DFT results

Na2TaVSe4 (space group P-6m2), I-on-Se substitution (I_{Se}) (3-fold site), substituted fraction x = 1/16 by PBEsol+DMFT (remark: doubtful: the result may owe much to the strain of another method's geometry) → max. long-lived d moment (PM state) 2.627 μB, largest instantaneous d-shell magnetic moment 2.948 μB
SrTe3 (space group P-421m) by PET-OMat-S (machine-learned potential) → volume 33.3 Å³ per atom
Cu3AsS2Se2 (space group Fmm2), P-on-As substitution (P_{As}), substituted fraction x = 1/4 by r2SCAN meta-GGA → electronic DOS in a window of about ±0.4 eV centered on the Fermi energy 0.241 states/eV per atom
LaCo4B (space group P6/mmm) by DFT (PBEsol) → unit-cell parameter a 5.059 Å, lattice parameter c 6.731 Å [measured: a = 5.172 Å (CeCo4B type, 298 K)]
SnSiGe2Se8 (space group C2) by r2SCAN meta-GGA → E_f -0.38 eV/atom
Nb3Ag2(110) slab (space group I4/mmm), film 7.1 angstroms in thickness by DFT (PBEsol) → calculated energy band gap 0.00 eV
YPd2Sn, (110) film, about 7 Å thick, with Ni for the outermost Pd by HSE06 hybrid DFT → E_vac − E_F 3.42 eV
Ga2AlBAs4 (space group R3m) by r2SCAN meta-GGA → E_f -0.26 eV/atom
ordered WSe1.5Te0.5 (space group P-6m2), neutral W vacancy (V_{W}) (site 1 of 3), 36-atom supercell by revTPSS (remark: doubtful) → net magnetic moment of the simulation cell (spin only) 0.071 μB, largest local magnetic moment (spin contribution) 0.014 μB
LiTcF6 (space group Fm-3m), neutral interstitial H (H_{i}), relative to the pure elements, supercell of 32 atoms by SevenNet-l3i5 (machine-learned potential) → defect formation energy 2.14 eV
MnNiSTe (space group R3m) by HSE06 hybrid DFT (remark: doubtful) → largest local magnetic moment (spin contribution) 4.318 μB
TaPdTe2 (space group P21/c), sheet, 1 layer by DFT-LDA (remark: doubtful: it includes the strain energy of another functional's geometry) → E_f -0.23 eV/atom
Fe5Ga(100) slab (space group C2/m), film 3.4 angstroms in thickness by r2SCAN+SOC → magnetic moment per atom 2.44 Bohr magnetons per atom
KO3Br (space group R3m), (11-20) surface, 8.9 Å film by DFT (PBEsol) → surface energy per unit area 0.17 J m⁻²
TiV2Mn (space group Immm), neutral V-on-Mn antisite, 36-atom cell by r2SCAN meta-GGA → electronic DOS in a window of about ±0.4 eV centered on the Fermi energy 1.029 states/eV per atom
anti-CdI2-type tantalum hemicarbide, La-on-Ta substitution (La_{Ta}), substituted fraction x = 1/18 by MS0 (remark: doubtful: it includes the strain energy of another functional's geometry) → substitutional energy 4.46 eV